r2SCAN predicts that Cu3Se2Cl (space group Cc, no. 9) has an electrons per atom (filled shells, Cu 3d) of 9.6, a band centre from the Fermi level (filled shells, Cu 3d) of -2.21 eV, an electrons per atom (filled shells, Se 4p) of 4.8, a band centre from the Fermi level (filled shells, Se 4p) of -3.22 eV, an electrons per atom (filled shells, Cl 3p) of 5.6 and a band centre from the Fermi level (filled shells, Cl 3p) of -4.83 eV.

r2SCAN gives Cs4Sr3F10 (space group I4/mmm) an electrons per atom (filled shells, Cs 5p) of 5.9, a band centre from the valence band top (filled shells, Cs 5p) of -5.04 eV, an electrons per atom (filled shells, F 2p) of 5.8 and a band centre from the valence band top (filled shells, F 2p) of -0.66 eV.

r2SCAN gives TmOs2 (space group P63/mmc, no. 194) an electrons per atom (filled shells, Tm 5d) of 2.2, a band centre from the Fermi level (filled shells, Tm 5d) of -2.80 eV, an electrons per atom (filled shells, Os 5d) of 6.9 and a band centre from the Fermi level (filled shells, Os 5d) of -3.13 eV.

r2SCAN+rVV10 gives CsNaTcBr6 (space group P-31c, no. 163) an electrons per atom (filled shells, Cs 5p) of 6.0, a band centre from the valence band top (filled shells, Cs 5p) of -6.83 eV, an electrons per atom (filled shells, Tc 4d) of 5.3, a band centre from the valence band top (filled shells, Tc 4d) of -2.56 eV, an electrons per atom (filled shells, Br 4p) of 5.4 and a band centre from the valence band top (filled shells, Br 4p) of -1.43 eV.

r2SCAN gives NbFeRhPt (space group Pmmm, no. 47) an electrons per atom (filled shells, Nb 4d) of 4.2, a band centre from the Fermi level (filled shells, Nb 4d) of -3.47 eV, an electrons per atom (filled shells, Fe 3d) of 6.6, a band centre from the Fermi level (filled shells, Fe 3d) of -2.98 eV, an electrons per atom (filled shells, Rh 4d) of 8.3 and a band centre from the Fermi level (filled shells, Rh 4d) of -3.28 eV.

r2SCAN predicts that RbZn(HSeO3)2Br (space group P2/c) has an electrons per atom (filled shells, Se 4p) of 2.1, a band centre from the valence band top (filled shells, Se 4p) of -4.83 eV, an electrons per atom (filled shells, Br 4p) of 5.7, a band centre from the valence band top (filled shells, Br 4p) of -0.80 eV, an electrons per atom (filled shells, O 2p) of 4.9 and a band centre from the valence band top (filled shells, O 2p) of -3.03 eV.

r2SCAN gives Fe3AuO (space group Cmcm, no. 63) an electrons per atom (filled shells, Fe 3d) of 6.5, a band centre from the Fermi level (filled shells, Fe 3d) of -3.17 eV, an electrons per atom (filled shells, Au 5d) of 9.6, a band centre from the Fermi level (filled shells, Au 5d) of -5.37 eV, an electrons per atom (filled shells, O 2p) of 5.1 and a band centre from the Fermi level (filled shells, O 2p) of -6.32 eV.

r2SCAN predicts that Ni3S8 (space group R-3, no. 148) has an electrons per atom (filled shells, Ni 3d) of 8.5, a band centre from the Fermi level (filled shells, Ni 3d) of -2.87 eV, an electrons per atom (filled shells, S 3p) of 4.3 and a band centre from the Fermi level (filled shells, S 3p) of -4.30 eV.

r2SCAN+rVV10 gives Bi8Se7 (space group P-3m1, no. 164) an electrons per atom (filled shells, Bi 6s) of 1.9, a band centre from the Fermi level (filled shells, Bi 6s) of -10.93 eV, an electrons per atom (filled shells, Bi 6p) of 2.6, an electrons per atom (filled shells, Se 4p) of 4.5 and a band centre from the Fermi level (filled shells, Se 4p) of -3.33 eV.

r2SCAN predicts that Cu4AgAu5 (space group P4/mmm) has an electrons per atom (filled shells, Cu 3d) of 9.8, a band centre from the Fermi level (filled shells, Cu 3d) of -2.54 eV, an electrons per atom (filled shells, Ag 4d) of 9.9, a band centre from the Fermi level (filled shells, Ag 4d) of -4.65 eV, an electrons per atom (filled shells, Au 5d) of 9.8 and a band centre from the Fermi level (filled shells, Au 5d) of -4.77 eV.

r2SCAN+rVV10 gives BaCuBiAs (space group P4/nmm) an electrons per atom (filled shells, Bi 6p) of 3.6, a band centre from the Fermi level (filled shells, Bi 6p) of -2.19 eV, an electrons per atom (filled shells, As 4s) of 1.8, a band centre from the Fermi level (filled shells, As 4s) of -10.74 eV, an electrons per atom (filled shells, As 4p) of 4.5 and a band centre from the Fermi level (filled shells, As 4p) of -2.64 eV.

r2SCAN gives La3Ag2In2 (space group C2/m, no. 12) an electrons per atom (filled shells, In 5s) of 1.2, a band centre from the Fermi level (filled shells, In 5s) of -5.32 eV, an electrons per atom (filled shells, In 5p) of 2.3 and a band centre from the Fermi level (filled shells, In 5p) of -1.31 eV.